Simulation summary

Sc2RuAl3 (P63/mmc), (10-10) surface, 13.7 Å film by r2SCAN+SOC (remark: doubtful: it includes the strain energy of another functional's geometry) -> E_surf 1.50 J/m2
Hg2STe (I-42d, #122), (110)-oriented surface, 8.8 Å film by GGA-PBEsol -> E_surf 0.19 J/m2
MoAlN2 (P3m1, #156), (11-20)-oriented surface, 6.0 Å film by r2SCAN+SOC (remark: doubtful: it includes the strain energy of another functional's geometry) -> E_surf 1.26 J/m2
Sc2Ti2Ge2N (I4/mmm, #139), (100)-oriented surface, 4.0 Å film by LDA (remark: doubtful: it includes the strain energy of another functional's geometry) -> E_surf 1.87 J/m2
CsPbAs (R3m, #160), (010)-oriented surface, 19.6 Å film by r²SCAN -> E_surf 0.31 J/m2
Mg2AuAg (Fm-3m, #225), (110)-oriented surface, 9.2 Å film by SevenNet-l3i5 (machine-learned potential) -> E_surf 0.65 J/m2
BaCu8P4 (P-1, #2), (100)-oriented surface, 5.0 Å film by PET-OMat-S (machine-learned potential) -> E_surf 1.01 J/m2
Mn2FePdNi2 (P4mm), (110) surface, 7.7 Å film by HSE (remark: doubtful: it includes the strain energy of another functional's geometry) -> E_surf 1.63 J/m2